DFT results

According to GGA-PBEsol, a 2D slab of silver difluoride has an electronic density of states near the Fermi level (within about 0.4 eV) of 0.645 states/eV per atom. At the r²SCAN+D4 level, Al3B5As8 (space group Cm) shows an electronic density of states near the Fermi level (within about 0.4 eV) of 0.065 states/eV per atom. At the PBE+D3(BJ) level, Ti4S5Se3 (space group P3m1, #156) (P3m1 order with 10% unlike pairs) shows an electronic density of states near the Fermi level (within about 0.4 eV) of 0.406 states/eV per atom and an energy per atom referenced to the P3m1-ordered phase with 25% unlike pairs of 0.372 meV atom⁻¹. At the RPBE level, NbSiC2 (space group P3m1, #156) shows an electronic density of states near the Fermi level (within about 0.4 eV) of 0.410 states/eV per atom. At the GGA-PBE level, Ni2GeSi (space group Pmm2, #25) shows an electronic density of states near the Fermi level (within about 0.4 eV) of 0.288 states/eV per atom. According to GGA-PBE, SiGe5Sb8 (space group Pm) has an electronic density of states near the Fermi level (within about 0.4 eV) of 0.365 states/eV per atom. According to DFT-LDA, Hf2S2SeTe (space group Cm, #8) (+2.25% shear strain between [010] and [100]) (remark: doubtful: the cells may differ in a second way, such as a distortion that only some of them made, so their differences needn't come from the stated change) has an electronic density of states near the Fermi level (within about 0.4 eV) of 0.173 states/eV per atom. According to r2SCAN meta-GGA, Sc3Co2Ge3 (space group Cmcm, #63) (-1% biaxial strain in the (001) plane) has an electronic density of states near the Fermi level (within about 0.4 eV) of 0.584 states/eV per atom, an E_strain of 2.626 meV atom⁻¹ and an average in-plane stress (σ_xx + σ_yy)/2 (tensile > 0) of -2.326 GPa. At the RPBE level, W3NbSi8 (space group P2/m, #10) shows an electronic density of states near the Fermi level (within about 0.4 eV) of 0.227 states/eV per atom. At the r2SCAN meta-GGA level, W3GeO8 (space group Pmmm, #47) (on the lattice of Sn3GeO8) shows an electronic density of states near the Fermi level (within about 0.4 eV) of 0.605 states/eV per atom. At the GFN1-xTB (tight binding) level, Nb2WMoS8 (space group Pmm2, #25) (+2% uniaxial strain along [100]) (remark: doubtful: this method may have relaxed the cell to another structure than the given one) shows an electronic density of states near the Fermi level (within about 0.4 eV) of 0.574 states/eV per atom, an E_strain of 2.639 meV atom⁻¹ and a uniaxial stress (tension positive) of 2.291 GPa. According to GGA-PBEsol, Ga3NAsSb (space group P3m1) has an electronic density of states near the Fermi level (within about 0.4 eV) of 0.136 states/eV per atom. According to r2SCAN meta-GGA, Hf3Nb5C2N6 (space group Amm2, #38) (-1% biaxial strain in the (001) plane) has an electronic density of states near the Fermi level (within about 0.4 eV) of 0.309 states/eV per atom, an E_strain of 4.198 meV atom⁻¹ and an average in-plane stress (σ_xx + σ_yy)/2 (tensile > 0) of -5.830 GPa. At the r²SCAN+rVV10 level, TaW2ReS8 (space group P2/m, #10) shows an electronic density of states near the Fermi level (within about 0.4 eV) of 0.486 states/eV per atom. According to DFT-LDA, RuCo4Si10 (space group R-3m) (+1.5% uniaxial strain along [0001]) has an electronic density of states near the Fermi level (within about 0.4 eV) of 0.367 states/eV per atom. At the LAK level, TiTa2Nb3N6 (space group P3m1, #156) (+1.6% biaxial strain in the (0001) plane, other dimensions held) shows an electronic density of states near the Fermi level (within about 0.4 eV) of 0.285 states/eV per atom. At the rev-vdW-DF2 level, Pb2Si6C5Ge3 (space group P3m1, #156) shows an electronic density of states near the Fermi level (within about 0.4 eV) of 0.263 states/eV per atom. According to r2SCAN meta-GGA, BaSr2Pb3O9 (space group P4/mmm, #123) (remark: doubtful) has an electronic density of states near the Fermi level (within about 0.4 eV) of 0.067 states/eV per atom. According to GGA-PBEsol, NbTi2W3N6 (space group P3m1, #156) (at 2.5 GPa) has an electronic density of states near the Fermi level (within about 0.4 eV) of 0.396 states/eV per atom. According to DFT-LDA, Pd3Ni5Si8 (space group Cm, #8) (-1.5% uniaxial strain along [001]) has an electronic density of states near the Fermi level (within about 0.4 eV) of 0.262 states/eV per atom, an E_strain of 1.720 meV atom⁻¹ and a uniaxial stress (tension positive) of -2.968 GPa. At the revPBE level, manganese tetraboride (space group Pnnm, #58) (no spin) shows an electronic density of states near the Fermi level (within about 0.4 eV) of 0.340 states/eV per atom. According to r2SCAN meta-GGA, Ni3AgCu2Sn2 (space group Cmmm, #65) (+0.8% biaxial strain in the (100) plane) has an electronic density of states near the Fermi level (within about 0.4 eV) of 0.492 states/eV per atom. According to r2SCAN meta-GGA, MnFe2Ni9 (space group P-3m1, #164) (+1.5% biaxial strain in the (0001) plane) has an electronic density of states near the Fermi level (within about 0.4 eV) of 0.553 states/eV per atom, a spin polarization near E_F of -45.78 % and a max. atomic spin moment m_s of 3.633 μ_B. At the GGA-PBEsol level, Nb3AsP2 (space group Cm, #8) (+1% biaxial strain in the (010) plane) (remark: doubtful: the average over energy may be far from the value at the Fermi level itself, and can even change the other way) shows an electronic density of states near the Fermi level (within about 0.4 eV) of 0.292 states/eV per atom.